Q: What does GGA-PBE give for a sheet of TiSe2 (on the lattice of TiS2)?
A: The average nearest-neighbor distance is 2.541 Å, the thickness between the outermost atoms is 3.211 Å and the average distance from the Se site to its 3 nearest neighbors is 2.541 Å.

Task: estimate the GGA-PBEsol result for tetragonal TaIrAl2 in I-4m2 (using the TaNiAl2 cell parameters).
Answer: average nearest-neighbor distance 2.668 Å and average distance from the Ir site to its 12 nearest neighbors 2.731 Å

Task: estimate the GGA-PBE result for a sheet of MoReS4 (using the MoReSe4 cell parameters).
Answer: average nearest-neighbor distance 2.403 Å, thickness between the outermost atoms 3.066 Å and average distance from the S site to its 3 nearest neighbors 2.421 Å

Task: estimate the GGA-PBE result for a sheet of SbVC2 (both in-plane lattice constants changed by -1.2%).
Answer: average nearest-neighbor distance 1.999 Å, thickness between the outermost atoms 3.461 Å, shortest V nearest-neighbour distance 1.923 Å and longest V bond length in the first coordination shell 1.976 Å

Task: estimate the GGA-PBEsol result for a sheet of thallium gallium telluride (-1.5% in-plane uniaxial strain perpendicular to the shortest lattice vector).
Answer: average nearest-neighbor distance 2.687 Å, thickness between the outermost atoms 5.352 Å, shortest Te nearest-neighbour distance 2.692 Å, longest Te bond length in the first coordination shell 2.847 Å and in-plane strain perpendicular to the loading direction 0.394 %

Q: What does GGA-PBEsol give for a sheet of AlVSe4?
A: The average nearest-neighbor distance is 2.477 Å, the thickness between the outermost atoms is 3.066 Å, the a-axis lattice constant is 3.332 Å, the cell length b is 6.098 Å and the average distance from the Se site to its 3 nearest neighbors is 2.498 Å.

Task: estimate the GGA-PBEsol result for cubic Cs2WTlF6 in Fm-3m (using the Rb2WTlF6 cell parameters).
Answer: average nearest-neighbor distance 2.341 Å and average distance from the Cs site to its 12 nearest neighbors 3.298 Å

Task: estimate the r²SCAN result for xanthoconite silver thioarsenite (under uniaxial strain of -3% in the [001] direction, other dimensions fixed).
Answer: average nearest-neighbor distance 2.354 Å, shortest Ag nearest-neighbour distance 2.447 Å and longest Ag bond length in the first coordination shell 2.572 Å

Q: What does GGA-PBEsol give for tetragonal InHgO in P4/mmm (using the InNaO cell parameters)?
A: The average nearest-neighbor distance is 2.271 Å and the average distance from the Hg site to its 4 nearest neighbors is 2.367 Å.

Q: What does PBE+D3(BJ) give for trigonal Bi6TeSe5 in P3m1 ((0001) in-plane biaxial strain of -1.5%, no out-of-plane cell relaxation)?
A: The average nearest-neighbor distance is 2.936 Å, the shortest Bi nearest-neighbour distance is 2.859 Å and the longest Bi bond length in the first coordination shell is 3.356 Å.

Q: What does DFT-LDA give for trigonal Al5InSb6 in P31m ((0001) in-plane biaxial strain of +2%, no out-of-plane cell relaxation)?
A: The average nearest-neighbor distance is 2.693 Å, the shortest Sb nearest-neighbour distance is 2.676 Å and the longest Sb bond length in the first coordination shell is 2.822 Å.

Task: estimate the r²SCAN result for NbZr3Si4 in Pmmm (on the lattice of NbTi3Si4).
Answer: average nearest-neighbor distance 2.609 Å and average distance from the Zr site to its 12 nearest neighbors 2.776 Å

Task: estimate the GGA-PBE result for monoclinic Ge3Si2C7 in Cm ((100) in-plane biaxial strain of +2.4%, no out-of-plane cell relaxation).
Answer: average nearest-neighbor distance 1.737 Å, shortest Ge nearest-neighbour distance 1.932 Å and longest Ge bond length in the first coordination shell 2.727 Å

Task: estimate the GGA-PBEsol result for rhombohedral YScGa2O6 in R3 (using the YScAl2O6 cell parameters).
Answer: average nearest-neighbor distance 1.973 Å and average distance from the Ga site to its 6 nearest neighbors 1.993 Å

Task: estimate the GGA-PBEsol result for orthorhombic TiGeSi in F222 ((001) in-plane biaxial strain of +1%, no out-of-plane cell relaxation).
Answer: average nearest-neighbor distance 2.579 Å, shortest Si nearest-neighbour distance 2.577 Å and longest Si bond length in the first coordination shell 2.841 Å

Q: What does GGA-PBEsol give for a sheet of HfSnS2Se2 (using the TiSnS2Se2 cell parameters)?
A: The average nearest-neighbor distance is 2.576 Å, the thickness between the outermost atoms is 3.324 Å and the average distance from the Hf site to its 6 nearest neighbors is 2.572 Å.

Task: estimate the DFT-LDA result for cubic Cd4TeO7 in F-43m (using the Hg4TeO7 cell parameters).
Answer: average nearest-neighbor distance 2.014 Å and average distance from the Cd site to its 4 nearest neighbors 2.175 Å

Q: What does GGA-PBE give for Si2GeO6 in C222 (-2.4% biaxial strain in the (001) plane, other dimensions held)?
A: The average nearest-neighbor distance is 1.622 Å, the shortest Ge nearest-neighbour distance is 1.728 Å and the longest Ge bond length in the first coordination shell is 1.728 Å.

Q: What does GGA-PBE give for tetragonal Al2AsSb in P-4m2 (using the Ga2AsSb cell parameters)?
A: The average nearest-neighbor distance is 2.577 Å and the average distance from the Al site to its 4 nearest neighbors is 2.594 Å.

Q: What does GGA-PBE give for trigonal HfZr2Si3C6 in P31m (using the HfTi2Si3C6 cell parameters)?
A: The average nearest-neighbor distance is 1.908 Å and the average distance from the Zr site to its 4 nearest neighbors is 2.090 Å.

Task: estimate the GGA-PBE result for rhombohedral MgHgS2 in R3m (using the MgCdS2 cell parameters).
Answer: average nearest-neighbor distance 2.484 Å and average distance from the Hg site to its 4 nearest neighbors 2.563 Å

Q: What does GGA-PBEsol give for monoclinic PtCoNi2Si4 in Pm (using the PtPdNi2Si4 cell parameters)?
A: The average nearest-neighbor distance is 2.321 Å and the average distance from the Co site to its 10 nearest neighbors is 2.515 Å.

Task: estimate the GGA-PBE result for Sc4AlN5 in C2/m (+3% biaxial strain in the (010) plane, other dimensions held).
Answer: average nearest-neighbor distance 2.222 Å, shortest Al nearest-neighbour distance 2.175 Å and longest Al bond length in the first coordination shell 2.257 Å

Q: What does GGA-PBE give for rhombohedral Li2TiMoO6 in R3 (using the Li2SnMoO6 cell parameters)?
A: The average nearest-neighbor distance is 1.880 Å and the average distance from the Ti site to its 6 nearest neighbors is 2.033 Å.

Task: estimate the rev-vdW-DF2 result for rhombohedral silver aluminum telluride in R3m (using the AgGaTe2 cell parameters).
Answer: average nearest-neighbor distance 2.794 Å and average distance from the Al site to its 6 nearest neighbors 2.813 Å

Task: estimate the GGA-PBEsol result for orthorhombic AuSn8Sb in C222 ((010) in-plane biaxial strain of +1.5%, no out-of-plane cell relaxation).
Answer: average nearest-neighbor distance 2.920 Å

Q: What does GGA-PBE give for CdHgSe2 in P3m1 (+1.5% uniaxial strain along [1-100], other dimensions held)?
A: The average nearest-neighbor distance is 2.710 Å, the shortest Se nearest-neighbour distance is 2.704 Å and the longest Se bond length in the first coordination shell is 2.730 Å.

Task: estimate the DFT-LDA result for ZrVSi2 in Pmn21 (+3.6% shear strain between [001] and [010]).
Answer: average nearest-neighbor distance 2.474 Å, shortest Zr nearest-neighbour distance 2.628 Å and longest Zr bond length in the first coordination shell 2.930 Å

Task: estimate the GGA-PBEsol result for SnFCl in P4/nmm (on the lattice of PbFCl).
Answer: average nearest-neighbor distance 2.681 Å and average distance from the Sn site to its 4 nearest neighbors 2.496 Å

Q: What does GGA-PBEsol give for hexagonal AgMnO2 in P63/mmc (using the AgNiO2 cell parameters)?
A: The average nearest-neighbor distance is 1.970 Å and the average distance from the Mn site to its 6 nearest neighbors is 1.936 Å.

Task: estimate the GGA-PBE result for rhombohedral PdCo3 in R-3m ((0001) in-plane biaxial strain of -2.25%, no out-of-plane cell relaxation).
Answer: average nearest-neighbor distance 2.468 Å, shortest Pd nearest-neighbour distance 2.537 Å and longest Pd bond length in the first coordination shell 2.654 Å

Task: estimate the GGA-PBE result for cubic calcium zirconate in Pm-3m (using the SrZrO3 cell parameters).
Answer: average nearest-neighbor distance 2.255 Å and average distance from the Ca site to its 12 nearest neighbors 2.945 Å